Calculated properties

With DFT (r2SCAN), we obtain for Y6Ge3SeS2 [C2/m, no. 12] a mean imaginary part of the interband dielectric function from 800 to 2500 nm of 13.

Calculations on LaCuGa2Al4 [P4/mmm] with DFT (r2SCAN) yield a mean imaginary part of the interband dielectric function from 800 to 2500 nm of 41.

With DFT (r2SCAN), we obtain for Al3Ag2Y2 [C2/m, no. 12] a modulus of rigidity of 50.5 GPa, an elastic modulus of 127 GPa, a Poisson's ratio ν of 0.25, a ρ_calc of 5.49 g/cm3, a bulk modulus of 85.5 GPa and a universal anisotropic index of 0.16.

Calculations on hexagonal W2N3 with r²SCAN+rVV10 yield a ratio of absorption cross-section to particle volume for a small sphere suspended in water at wavelengths of 400 to 700 nm of 5.6 μm²/μm³ and a ratio of absorption cross-section to particle volume for a small sphere suspended in water at wavelengths of 700 to 1350 nm of 6.8 μm²/μm³.